Calculated properties

formula, case, theory, remark, 0 K thermochemical limit for the reaction [eV]
the gas-phase dissociative electron attachment e⁻ + CoCl2Br → CoClBr⁻ + Cl, -, B2GP-PLYP-D3(BJ)//ωB97X-D3(BJ), not checked against measurements, -1.09
electron-induced loss of a singly charged chlorine cation from gas-phase PtCl₄ leaving neutral PtCl₃ and 2 free electrons, -, r2SCAN-D4//ωB97X-D3(BJ), not checked against measurements, 15.27
gas-phase electron-impact dissociative ionization e + C₅F₁₀O → (CF₃)₂CFC(O)CF₂⁺ + F + 2e, parent molecule: perfluoro(3-methyl-2-butanone), ωB97M-V//ωB97X-D3(BJ), -, 14.05
fragmentation of gaseous MoCl₅(OH) into MoCl₅ and OH⁻ upon electron capture, -, B2GP-PLYP-D3(BJ)//ωB97X-D3(BJ), not checked against measurements, 0.44